Simulation summary

1. Ni$_{2}$PtCo$_{3}$FeMn (P2/m), +3.6% biaxial strain in the (001) plane: HSE12 DOS within ~0.2 eV of E$_{F}$ 0.211 states/eV per atom, spin polarization near the Fermi level -27.14 %, maximum local spin moment 4.050 Bohr magnetons
2. Al$_{4}$InNP$_{4}$ (R3m): PET-OMat-S (machine-learned potential) (remark: without LO-TO splitting) maximum zone-center phonon frequency (no LO-TO splitting) 679 cm-1